{"compound": "CuFr3Si4", "space_group": "Pmmn", "system": "temperature: 300", "method": "Boltzmann equation in PET-MAD, on a structure that the potential relaxed and DFT didn't", "proportion of lattice thermal conductivity due to interband phonon tunnelling at 300 K (Boltzmann transport, machine-learned interatomic potential) [%]": 13, "proportion of heat-carrying phonon scattering due to 4-phonon interactions at 300 K (Peierls-Boltzmann equation, machine-learning force field) [%]": 10, "phonon mean free path at 50% cumulative lattice thermal conductivity at 300 K (BTE, machine-learning potential) [nm]": 5.1}
{"compound": "CaAl2Te4", "space_group": "P4/nbm", "method": "r2SCAN+rVV10", "total magnetic moment per atom [μB per atom]": 0.0}
{"compound": "TaCsNF3", "space_group": "P-62m", "method": "HSE06", "theoretical minimum direct band gap [eV]": 2.78}
{"compound": "AsIO4", "space_group": "P4/n", "method": "r2SCAN+D4", "total magnetic moment per atom [μB per atom]": 0.0}